| Compound | Space group | Functional | Result |
|---|---|---|---|
| Mg2W3O8 | P63mc | Boltzmann equation in r2SCAN+U | relative contribution of phonon coherences to the lattice thermal conductivity at 300 K (BTE, r2SCAN+U) 1.38 %; lattice thermal conductivity anisotropy κ_max/κ_min at 300 K (r2SCAN+U) 2.08; r2SCAN+U phonon thermal conductivity at 300 K in the direction of poorest heat conduction 11.6 W/m-K; average frequency-normalised phonon broadening at 300 K at the r2SCAN+U level 0.8 %; directionally averaged κL at 300 K (BTE, r2SCAN+U) 19.94 W/m-K |
| V4Ti2O9 | P-3c1 | Boltzmann equation in r2SCAN+U | relative contribution of phonon coherences to the lattice thermal conductivity at 300 K (BTE, r2SCAN+U) 4.09 %; average frequency-normalised phonon broadening at 300 K at the r2SCAN+U level 1.0 % |
| CuMn2P2O8 | P-1 | Boltzmann equation in r2SCAN+U | relative contribution of phonon coherences to the lattice thermal conductivity at 300 K (BTE, r2SCAN+U) 3.75 %; r2SCAN+U BTE mode-averaged phonon linewidth normalized by frequency at 300 K 1.77 % |
| Cu11Mn13O32 | C2/m | Boltzmann equation in r2SCAN+U | relative contribution of phonon coherences to the lattice thermal conductivity at 300 K (BTE, r2SCAN+U) 15.00 %; r2SCAN+U BTE mode-averaged phonon linewidth normalized by frequency at 300 K 2.10 % |